First-principles data

| crystal | symmetry | theory | result |
|---|---|---|---|
| In2O2ClBr | Pmm2, orthorhombic | HSE06+D3(BJ) | highest Γ-point phonon frequency of the simulation cell 651.2 cm-1 |
| AgRb3Cs2O2Te | Pmm2, orthorhombic | r2SCAN+D4 | highest Γ-point phonon frequency of the simulation cell 526.6 cm-1; ΔE_mix vs. P4/mmm Cs5AgO2Te and P4/mmm Rb5AgO2Te 5.044 meV atom⁻¹ |
| Sn2S3Te | C2/m, monoclinic | r2SCAN+D3(BJ) | highest Γ-point phonon frequency of the simulation cell 313.0 cm-1 |
| Fe2Ni | C2/m | MEAM (force field) | highest Γ-point phonon frequency of the simulation cell 277.2 cm-1 |